We ran RPBE//r2SCAN+rVV10 on the reaction HBr(g) → HBr(surface, split or whole) on initially bare α-quartz SiO2(0001), closed by siloxane bridges, after adsorbing 0.7 HBr per nm² (1.44 nm² cell) (remark: not checked against measurements; a rebuilt layer, which a real surface needn't reach) and found that its average ΔE of reaction over the coverage range from zero to the present coverage is -0.61 eV. We ran r2SCAN+rVV10 on the reaction OH(surface) + HF(g) → F(surface) + H2O(g) on F-substituted GaN(0001) (8.6 OH replaced per nm², top Ga initially 75% OH-capped and 25% H2O-capped) (1.05 nm² cell) (remark: not checked against measurements; the polar slab has an unscreened field; the starting surface has a lower form) and found that its average ΔE of reaction over the coverage range from zero to the present coverage is -0.20 eV and its average ΔE of reaction over the coverage range from 5.7 per nm² to the present coverage is -0.07 eV. When the reaction O(surface) + Br2(g) → 2 Br(surface) + 1/2 O2(g) on (111)-oriented bixbyite In2O3 with 5.1 oxygen atoms per nm² of its clean surface exchanged for bromine at 2 Br per O (1.78 nm² cell) is calculated with RPBE//r2SCAN+rVV10 (remark: not checked against measurements; a rebuilt layer, which a real surface needn't reach), the average ΔE of reaction over the coverage range from zero to the present coverage is -0.05 eV. When the reaction HBr(g) → Br(surface) + 1/2 H2(g) on initially bare Pt(111), after adsorbing 5.0 Br per nm² (0.80 nm² cell) is calculated with RPBE//r2SCAN+rVV10 (remark: r2SCAN+rVV10 missed its lab check; r2SCAN+rVV10's magnetism here may be an artefact), the average ΔE of reaction over the coverage range from zero to the present coverage is -0.36 eV. When the reaction 1/2 S2(g) → S(surface) on Cu(110) surface carrying 8.4 adsorbed sulfur atoms per nm², with no termination before adsorption (0.72 nm² cell) is calculated with rev-vdW-DF2//r2SCAN+rVV10 (remark: r2SCAN+rVV10 missed its lab check; a rebuilt layer, which a real surface needn't reach), the average ΔE of reaction over the coverage range from zero to the present coverage is -2.04 eV and the average ΔE of reaction over the coverage range from 5.6 per nm² to the present coverage is -1.32 eV. We ran r2SCAN+rVV10 on the reaction HCl(g) → Cl(surface) + 1/2 H2(g) on Mo(100) surface carrying 15.2 adsorbed chlorine atoms per nm², with no termination before adsorption (0.79 nm² cell) (remark: this method missed its lab check; a rebuilt layer, which a real surface needn't reach; r2SCAN+rVV10's magnetism here may be an artefact) and found that its average ΔE of reaction over the coverage range from zero to the present coverage is -1.43 eV. We ran RPBE//r2SCAN+rVV10 on the reaction O(surface) + F2(g) → 2 F(surface) + 1/2 O2(g) on rearranged configuration of F-bearing a-Al2O3 after F-for-O substitution (0.9 O nm⁻², 2 F per O) (1.11 nm² cell) (remark: not checked against measurements; one patch of a glass that a learned potential made) and found that its average ΔE of reaction over the coverage range from zero to the present coverage is -4.27 eV. When the reaction HF(g) → HF(surface, split or whole) on initially clean rutile TiO2(110) with 3.5 adsorbed HF molecules per nm² (1.15 nm² cell) is calculated with HSE06//r2SCAN+rVV10 (remark: not checked against measurements; a rebuilt layer, which a real surface needn't reach; sensitive to the slab's thickness), the average ΔE of reaction over the coverage range from zero to the present coverage is -1.33 eV and the average ΔE of reaction over the coverage range from 2.6 per nm² to the present coverage is -1.22 eV. When the reaction 1/2 N2(g) → N(surface) on initially unpassivated, dimerized germanium (100) in the buckled p(2×2) structure, after adsorbing 3.1 nitrogen atoms per nm² (1.28 nm² cell) is calculated with rev-vdW-DF2//r2SCAN+rVV10 (remark: r2SCAN+rVV10 missed its lab check on metals; a rebuilt layer, which a real surface needn't reach), the average ΔE of reaction over the coverage range from zero to the present coverage is 0.15 eV and the average ΔE of reaction over the coverage range from 1.6 per nm² to the present coverage is 0.06 eV. We ran r2SCAN+rVV10 on the reaction O(g) → O(surface) on 4H-SiC(0001), with one H on each top Si atom, after adsorbing 1.0 O per nm² (0.98 nm² cell) (remark: this method missed its lab check on metals; on the hexagonally stacked one of this polytype's two terraces) and found that its average ΔE of reaction over the coverage range from zero to the present coverage is -6.29 eV. We ran HSE06//r2SCAN+rVV10 on the reaction OH(surface) + HCl(g) → Cl(surface) + H2O(g) on hydroxylated monoclinic HfO2(-111), with 2.3 terminal OH and 2.3 bridging OH per nm², after replacing 0.8 OH per nm² by Cl (1.31 nm² cell) (remark: not checked against measurements) and found that its average ΔE of reaction over the coverage range from zero to the present coverage is -0.41 eV. When the reaction 1/2 H2(g) → H(surface) on Al(110) surface carrying 6.7 adsorbed hydrogen atoms per nm², with no termination before adsorption (0.90 nm² cell) is calculated with RPBE//r2SCAN+rVV10 (remark: r2SCAN+rVV10 missed its lab check; a rebuilt layer, which a real surface needn't reach), the average ΔE of reaction over the coverage range from zero to the present coverage is 0.09 eV and the average ΔE of reaction over the coverage range from 4.4 per nm² to the present coverage is 0.05 eV. We ran RPBE//r2SCAN+rVV10 on the reaction NH3(g) → N(surface) + 3/2 H2(g) on Ru(0001) surface carrying 7.9 adsorbed nitrogen atoms per nm², with no termination before adsorption (0.76 nm² cell) (remark: r2SCAN+rVV10 missed its lab check) and found that its average ΔE of reaction over the coverage range from zero to the present coverage is 0.59 eV. When the reaction HF(g) → HF(surface, split or whole) on 2×1-reconstructed Si0.5Ge0.5(100) surface, one H on each dimer atom, after it has adsorbed 4.9 HF per nm² (1.23 nm² cell) is calculated with rev-vdW-DF2//r2SCAN+rVV10 (remark: r2SCAN+rVV10 missed its lab check on metals; a rebuilt layer, which a real surface needn't reach; one random arrangement of the alloy), the average ΔE of reaction over the coverage range from zero to the present coverage is -1.13 eV and the average ΔE of reaction over the coverage range from 3.3 per nm² to the present coverage is -1.03 eV. When the reaction H(g) → H(surface) on NiSi(010) (Pnma, b < a and b < c) with 3.5 H atoms per nm² adsorbed on the clean surface (1.13 nm² cell) is calculated with rev-vdW-DF2//r2SCAN+rVV10 (remark: not checked against measurements; the starting surface has a lower form), the average ΔE of reaction over the coverage range from zero to the present coverage is -2.94 eV. We ran r2SCAN+rVV10 on the reaction OH(surface) + HF(g) → F(surface) + H2O(g) on hydroxylated wurtzite ZnO(0001) (5.6 bridging OH/nm²) with 0.9 OH/nm² exchanged for F (1.08 nm² cell) (remark: not checked against measurements; the polar slab has an unscreened field) and found that its average ΔE of reaction over the coverage range from zero to the present coverage is -0.45 eV. We ran rev-vdW-DF2//r2SCAN+rVV10 on the reaction HCl(g) → HCl(surface, split or whole) on bare buckled-dimer Si(100), p(2×2) cell, following HCl adsorption to 1.7 × 10¹⁴ molecules cm⁻² (1.18 nm² cell) (remark: r2SCAN+rVV10 missed its lab check on metals) and found that its average ΔE of reaction over the coverage range from zero to the present coverage is -2.69 eV and its average ΔE of reaction over the coverage range from 0.8 per nm² to the present coverage is -2.73 eV. When the reaction F(g) → F(surface) on initially bare AlN(10-10), after adsorbing 8.6 F per nm² (0.93 nm² cell) is calculated with RPBE//r2SCAN+rVV10 (remark: not checked against measurements; a rebuilt layer, which a real surface needn't reach), the average ΔE of reaction over the coverage range from zero to the present coverage is -4.90 eV. When the reaction N(surface) + 3/2 F2(g) → 3 F(surface) + 1/2 N2(g) on originally adsorbate-free β-Si3N4(10-10) with 3.0 × 10¹⁴ N atoms/cm² each replaced by 3 F (1.32 nm² cell) is calculated with RPBE//r2SCAN+rVV10 (remark: not checked against measurements; a rebuilt layer, which a real surface needn't reach), the average ΔE of reaction over the coverage range from zero to the present coverage is -12.80 eV. When the reaction 1/2 F2(g) → F(surface) on MoS2 monolayer with an F adatom density of 2.9 nm⁻² (1.40 nm² cell) is calculated with RPBE//r2SCAN+rVV10 (remark: not checked against measurements; a rebuilt layer, which a real surface needn't reach; its electronic state is in doubt), the average ΔE of reaction over the coverage range from zero to the present coverage is -1.17 eV and the average ΔE of reaction over the coverage range from 1.4 per nm² to the present coverage is -1.80 eV. When the reaction Cl(g) → Cl(surface) on Cl-covered cubic TaN(100) at a coverage of 20.8 Cl atoms/nm², starting from the clean surface (0.77 nm² cell) is calculated with rev-vdW-DF2//r2SCAN+rVV10 (remark: not checked against measurements; a rebuilt layer, which a real surface needn't reach; r2SCAN+rVV10's magnetism here may be an artefact; the slab may be too thin; the starting surface has a lower form), the average ΔE of reaction over the coverage range from zero to the present coverage is -3.52 eV. We ran RPBE//r2SCAN+rVV10 on the reaction HBr(g) → HBr(surface, split or whole) on initially bare monoclinic ZrO2(-111), after adsorbing 6.8 HBr per nm² (1.33 nm² cell) (remark: not checked against measurements; a rebuilt layer, which a real surface needn't reach) and found that its average ΔE of reaction over the coverage range from zero to the present coverage is -0.54 eV and its average ΔE of reaction over the coverage range from 5.3 per nm² to the present coverage is 0.43 eV. When the reaction O(surface) + 2 HBr(g) → 2 Br(surface) + H2O(g) on initially bare (100) surface of MgO after replacing 2.8 O per nm² with 2 Br each (1.41 nm² cell) is calculated with HSE06//r2SCAN+rVV10 (remark: not checked against measurements; a rebuilt layer, which a real surface needn't reach), the average ΔE of reaction over the coverage range from zero to the present coverage is -0.90 eV and the average ΔE of reaction over the coverage range from 0.7 per nm² to the present coverage is -0.91 eV. When the reaction 1/2 S2(g) → S(surface) on S adsorbed on clean NiAl(110), coverage 13.0 nm⁻² (0.92 nm² cell) is calculated with RPBE//r2SCAN+rVV10 (remark: r2SCAN+rVV10 missed its lab check; a rebuilt layer, which a real surface needn't reach), the average ΔE of reaction over the coverage range from zero to the present coverage is -1.42 eV and the average ΔE of reaction over the coverage range from 8.7 per nm² to the present coverage is -1.04 eV.